DFT results

With r2SCAN on HSE06 geometries, we obtain for vanadium (V, which isn't a vacancy) on Si's site next to interstitial H in 4H-SiC (space group P63mc) (4H polytype, charge 0, spin 1, on the quasi-cubic site of Si, about Cs symmetry, nucleus: V with 1 H at 1.74 Å and 5 C at 1.97 to 2.54 Å, part of the defect and with the most spin) a net unpaired spin inside the atomic Voronoi polyhedron of 1.709 electrons. Calculations on a Nb_Hf-V_O pair in monoclinic HfO₂ (space group P2₁/c) (charge -3, spin 1, on the O site with 3 Hf at a mean 2.08 Å, about C1 symmetry, nucleus: Nb with 4 O at 2.10 to 2.24 Å and 1 Hf at 2.78 Å, part of the defect and with the most spin) with hybrid DFT (HSE06) (remark: the ground state is unsure) yield a net unpaired spin inside the atomic Voronoi polyhedron of 1.506 electrons, a s-projected spin magnetization within the atom's PAW sphere of 0.018 electrons, a PAW-sphere p spin population of the atom of 0.012 electrons and a d-projected spin magnetization within the atom's PAW sphere of 1.337 electrons.